Calculated properties

Within HSE06, a neutral Pb vacancy in Pb2Ti4O9F2 (C2/m) (34-atom cell, from the pure elements) (remark: doubtful: it includes the strain energy of another functional's geometry) is found to have a formation energy of 4.97 eV.
monoclinic ZnMgSiO4 (P2/m) was studied in PBEsol (remark: doubtful), where its directionally averaged hole effective mass (harmonic mean) equals 2.536 m₀.
Within MACE-MPA-0 (machine-learned potential), Sr2CuO2ClBr (I4mm) is found to have an elastic tensor component C44 of 21.12 GPa, a VRH Poisson's ratio of 0.255, a polycrystalline longitudinal sound velocity of 4.339 km s⁻¹, a speed of sound (shear waves, polycrystal) of 2.489 km s⁻¹ and a θD from the mean sound velocity of 303.9 K.
Within r2SCAN, a slab cut parallel to the (010) plane of Fe2C (with a thickness of about 10 Å) is found to have a mean density of states in a window of roughly ±0.2 eV centred on EF of 0.535 states/eV per atom, a DOS spin polarization near EF of -27.47 % and a largest atomic spin magnetic moment of 3.055 μB.
A neutral In-on-Mg antisite defect (13-fold site) in hexagonal In2ZnMg6 (P-62m) (27-atom simulation cell, with respect to the elemental phases) was studied in HSE06 (remark: doubtful: it includes the strain energy of another functional's geometry), where its formation energy equals 0.28 eV.
Within N12, trigonal AlZr3CN (P-3m1) is found to have a mean density of states in a window of roughly ±0.4 eV centred on EF of 0.381 states/eV per atom.
Within evGW@r²SCAN, LiCu2TaS4 (P-42m) is found to have a calculated band gap Eg of 3.51 eV.
orthorhombic Sn4Ru (Ccce) was studied in r2SCAN (remark: doubtful: this method may have relaxed the cell to another structure than the given one), where its formation energy per atom equals -0.03 eV atom⁻¹.
tetragonal Sn2MoO6 (P4_2/mnm) was studied in LDA (remark: doubtful: the moment doesn't fit the electron count, so bands are partly filled on this k-mesh), where its calculated largest energy gap near the Fermi level equals 0.883 eV and its calculated E_LUMO − E_HOMO equals 0.000 eV.
A neutral Ge vacancy (site 4 of 4) in Sn3Ge7 (I-4m2) (30-atom cell) was studied in r2SCAN, where its mean radial displacement of the defect's first coordination shell (positive outward) equals -0.500 Å and its maximum host-atom displacement Δr_max equals 1.973 Å.
Within PBEsol, Ga on the B site (site 4 of 4) in triclinic CrW3B4 (P1) (1/16 substitution) is found to have a substitution energy of 2.55 eV.
Within SevenNet-0 (machine-learned potential), a neutral Mg vacancy (site 2 of 2) in rhombohedral Zn3Mg2SSe4 (R3m) (40-atom simulation cell, with respect to the elemental phases) is found to have a formation energy of 3.98 eV.
Within r2SCAN, monoclinic LaNa2SbS4 (P2/m) is found to have a formation energy per atom of -1.45 eV atom⁻¹.
Within BEEF-vdW, tetragonal RuMoV(100) surface (P4/nmm) (slab thickness = 6.0 Å) (remark: doubtful: it includes the strain energy of another functional's geometry) is found to have a surface energy γ of 2.92 J/m².
Sc on the As site in cubic Ag3AsO4 (P-43n) (1/4 substitution) was studied in PBEsol, where its mean density of states in a window of roughly ±0.4 eV centred on EF equals 0.407 states/eV per atom.
tetragonal Ta2Ge(101) surface (I4/mcm) (slab thickness = 10.0 Å) was studied in vdW-DF3-opt2, where its mean density of states in a window of roughly ±0.2 eV centred on EF equals 0.760 states/eV per atom.